[PET-MAD-S 1.6 (machine-learned potential)] calcium iridium gallium silicide (Ca2Ir2GaSi) (P4mm, No. 99): bulk elastic modulus = 59 GPa
[EAM (force field)] PdAuCu2 (R3m): bulk elastic modulus = 151 GPa
[rVV10] ordered In0.5Ga0.5S (P3m1, No. 156): bulk elastic modulus = 33 GPa
[PET-OMAD-S+D3(BJ) (machine-learned potential)] ZnGePAs (Cc, No. 9): bulk elastic modulus = 79 GPa
[LDA] Ga4Sn2TeS (I-4, No. 82): bulk elastic modulus = 52 GPa
[PET-OMat-S (machine-learned potential)] In3Al3P5Sb (Cm, No. 8): bulk elastic modulus = 63 GPa
[PET-OMat-S (machine-learned potential)] yttrium aluminum selenide (Y2Al2Se) (R-3m, No. 166): bulk elastic modulus = 64 GPa
[PET-OMat-S (machine-learned potential)] NbPt3 intermetallic (I4/mmm, No. 139): bulk elastic modulus = 246 GPa
[vdW-DF-cx] Sr3CaAu (Pm-3m): bulk elastic modulus = 27 GPa
[SevenNet-l3i5 (machine-learned potential)] AlGa3C2O2 (Fmm2, No. 42): bulk elastic modulus = 137 GPa
[HSE06] Ba2CuAuO4 (P4/mmm): bulk elastic modulus = 41 GPa
[HSE06] RhCu (Pm-3m): bulk elastic modulus = 194 GPa
[SG4] SrIr3B2 (P6/mmm): bulk elastic modulus = 242 GPa
[PBEsol] Fe9Zn2Cd intermetallic (Cmmm, No. 65) (remark: doubtful): bulk elastic modulus = 182 GPa
[PBEsol] yttrium magnesium rhodium germanide (YMgRh2Ge2) (P-3m1, No. 164): bulk elastic modulus = 117 GPa
[SevenNet-l3i5 (machine-learned potential)] tungsten titanium vanadium carbide (WTi2VC4) (Pmm2, No. 25): bulk elastic modulus = 251 GPa